Calculated properties

## Bi₄S₅Se (C2/m, No. 12)
PBEsol results
bulk modulus B: 27 GPa

## GaTeSiAs (P3m1, No. 156)
SevenNet-0+D3(BJ) (machine-learned potential) results
remark: doubtful: it relaxed to a cell whose proportions differ from the given one's by over 8%
bulk modulus B: 33 GPa

## CdZn₅Se₃Te₃ (Cm, No. 8), Au dopant on a Zn site (site 3 of 5), sublattice concentration 1/15
AM05 results
remark: doubtful: it includes the strain energy of another functional's geometry
substitutional energy: 1.8 eV

## Ti₄InBiN₂ (P6̄m2, No. 187), neutral Bi antisite on the Ti site (site 2 of 2), 32 atoms/cell
rev-vdW-DF2 results
electronic density of states near the Fermi level (within about 0.4 eV): 0.627 states/eV per atom

## ZrV₃Mo₂N₆ (P3m1, No. 156)
mBEEF results
remark: doubtful: it includes the strain energy of another functional's geometry
ΔEf: -0.8 eV/atom

## SrV₂O₅ (Pmmn, No. 59), Cr dopant on a vanadium site, sublattice concentration 1/8
vdW-DF2 results
net spin magnetic moment per cell: 0.998 μB
largest single-site spin moment (m_max): 1.827 μB

## RuRh₂Pt (I4/mmm, No. 139), (100)-oriented surface, slab thickness = 7.6 Å
LDA results
remark: doubtful: it includes the strain energy of another functional's geometry
surface energy per unit area: 3.3 J/m2

## Ba₂CuP₂O₈ (C2/m, No. 12), (001)-oriented surface, slab thickness = 19.8 Å
HISS results
remark: not the ground state
calculated band-gap energy: 4.7 eV

## PdGeS₃ (Cmc2₁, No. 36), two-dimensional structure, number of layers: 3
LDA results
remark: doubtful: the cell may not be fully relaxed
VBM depth below vacuum: 5.6 eV

## Co₂Al₃Ga (Pn3̄m, No. 224)
r2SCAN results
electronic density of states near the Fermi level (within about 0.4 eV): 0.587 states/eV per atom
energy of mixing ΔE_mix (reference states: CoAl₂ and CoGa₂, both in space group Fm3̄m): -5.596 meV per atom

## Zr₂AuZn (P4/mmm, No. 123), (110)-oriented surface, slab thickness = 4.4 Å
r²SCAN+SOC results
workfunction: 3.8 eV

## Cu4Si (I4/m), (110) surface, 11.9 Å film
LDA results
electronic density of states near the Fermi level (within about 0.2 eV): 0.299 states/eV per atom

## ScBi₂S₄Br (C2/m, No. 12), neutral S antisite on the Br site, 48 atoms/cell
LDA results
net spin magnetic moment per cell: 0.987 μB

## Sr₂Mg₄SnGe₃ (P4̄m2, No. 115), neutral Mg-site vacancy (site 3 of 3), 30 atoms/cell
r2SCAN results
average outward breathing displacement of the defect's nearest neighbours: -0.278 Å
maximum host-atom displacement: 0.720 Å

## Cs₃Bi₂Cl₉ (P321, No. 150)
PBEsol results
average volume per atom: 34 Å3/atom

## CdAs₂ (I4₁22, No. 98), Cr dopant on a Cd site, sublattice concentration 1/16
r2SCAN results
calculated largest spacing between adjacent energy levels near the Fermi level: 0.364 eV
calculated E_LUMO − E_HOMO: 0.364 eV
experiment: undoped CdAs2 (I4122): band gap 1.0 eV (approximate value, crystalline)

## Hf2TaIr5 (Pbam)
HSE06 results
electronic density of states near the Fermi level (within about 0.4 eV): 0.321 states/eV per atom

## HfZr2Zn3 (P4/mmm), (110) surface, 4.6 Å film
PET-OMat-S (machine-learned potential) results
surface energy per unit area: 1.5 J/m2

## ZrTaSi (P4/nmm, No. 129), (100)-oriented surface, slab thickness = 5.7 Å
PBEsol results
workfunction: 4.0 eV

## ScCu₄In (F4̄3m, No. 216), Zn dopant on a Cu site, sublattice concentration 1/16
r²SCAN+rVV10 results
electronic density of states near the Fermi level (within about 0.4 eV): 0.295 states/eV per atom

## RhNi3 (I4/mmm), (100) surface, 5.3 Å film
PBEsol results
average nearest-neighbor distance ⟨dNN⟩: 2.461 Å
film thickness measured between the outermost atomic centers: 3.576 Å
closest atom–atom distance: 2.444 Å

## La₂NTe (Cccm, No. 66), neutral Te-site vacancy, 32 atoms/cell
r²SCAN+D3(BJ)-ATM results
electronic density of states near the Fermi level (within about 0.4 eV): 0.564 states/eV per atom

## Au₄InSn₂ (Pbam, No. 55), (010)-oriented surface, slab thickness = 5.2 Å
r²SCAN+SOC results
remark: doubtful
electronic density of states near the Fermi level (within about 0.2 eV): 0.364 states/eV per atom

## Sc₆WO₁₂ (R3̄, No. 148), Na dopant on a Sc site, Na doping level: 8.33%
optB88-vdW results
net spin magnetic moment per cell: 2 μB
largest single-site spin moment (m_max): 0.502 μB

## La₂ZnGa₃Al₄ (P4̄m2, No. 115), Hg dopant on a Ga site (5-fold site), sublattice concentration 1/12
HSE06 results
substitutional energy: 0.0 eV

## SrSeO₄ (P2₁/c, No. 14)
HSE06 results
ΔEf: -1.7 eV/atom
experiment: formation enthalpy -1143 kJ/mol (298 K)

## Ta₂WB₂ (P4/mbm, No. 127)
AM05 results
remark: doubtful: it includes the strain energy of another functional's geometry
ΔEf: -0.8 eV/atom

## NbCu₂ (P6/mmm, No. 191), (112̄0)-oriented surface, slab thickness = 4.2 Å
HSE12s+SOC results
electronic density of states near the Fermi level (within about 0.2 eV): 0.843 states/eV per atom

## beta-MoGe₂ (I4/mmm, No. 139), Au dopant on a Ge site, sublattice concentration 1/18
PET-OMat-S (machine-learned potential) results
substitutional energy: 1.6 eV

## NbWSi₃C₅ (P3m1, No. 156), Ta dopant on a Nb site, sublattice concentration 1/4
r2SCAN results
remark: doubtful: it includes the strain energy of another functional's geometry
substitutional energy: -0.3 eV

## PdAu₃Sn₆ (P2₁/c, No. 14)
PBEsol results
ΔEf: -0.2 eV/atom

## YTaN2 (R-3m), S substituting for N, 1 in 14
LDA results
electronic density of states near the Fermi level (within about 0.4 eV): 0.341 states/eV per atom